We ran r2SCAN+D3(BJ) on C₁₆H₁₁BrO (#14) and found that its calculated band gap E_g is 2.0 eV. When CaO₆Ru₂Sr (#123) (on the lattice of SrCaSn2O6) is calculated with GGA-PBEsol, the DOS within ~0.2 eV of E_F is 0.466 states/eV per atom, the spin polarization around the Fermi energy is 0.30 % and the largest atomic spin magnetic moment is 1.426 μ_B. We ran Stillinger-Weber (force field) on Cd₅HgS₄Se₂ (#156) and found that its softest optical mode frequency at q = 0 (negative if unstable) is 35.39 1/cm. We ran r²SCAN on HgSb₄Sn₂Zn (#39) and found that its DOS within ~0.4 eV of E_F is 0.108 states/eV per atom and its energy relative to the I4̄ ordering is 17.88 meV per atom. When GaHg₂NaS₄ (#121) is calculated with revTPSS, the volume is 25 Å³ per atom. When Zr2Sn (P4/nmm) is calculated with HSE (remark: doubtful: it includes the strain energy of another functional's geometry), the formation energy from the elements is -0.5 eV/atom. We ran SevenNet-l3i5 (machine-learned potential) on Ga₅HfMoNi (#25) and found that its G_VRH is 31.44 GPa, its Hill-averaged Young's modulus is 87.43 GPa, its Poisson's ratio (Hill) is 0.390, its polycrystalline P-wave velocity is 4.375 km/s, its polycrystalline shear wave velocity is 1.856 km/s and its Debye temperature from elastic wave velocities is 250.5 K. We ran DFT-LDA on CuSSbSi (#160) and found that its formation energy from the elements is -0.2 eV/atom. When As₆Ca₄Cu₈GaGe (#121) is calculated with PET-OMAD-S (machine-learned potential), the softest optical mode frequency at q = 0 (negative if unstable) is 47.66 1/cm. We ran optB88-vdW on ordered Al₀.₆In₀.₄N (#71) and found that its calculated band gap E_g is 2.0 eV. We ran HSE on CuLuTe₂ (#166) and found that its mass density is 7.831 g/cm3, its nearest-neighbor distance averaged over all atoms is 2.940 Å, its a-axis length is 4.230 Å, its unit-cell parameter c is 20.27 Å and its mean bond length between the Cu site and its 6 nearest neighbours is 2.910 Å. We ran rev-vdW-DF2 on bismuth titanate (#139) (remark: doubtful: two programs disagree under rev-vdW-DF2) and found that its electron band mass is 0.59 mₑ.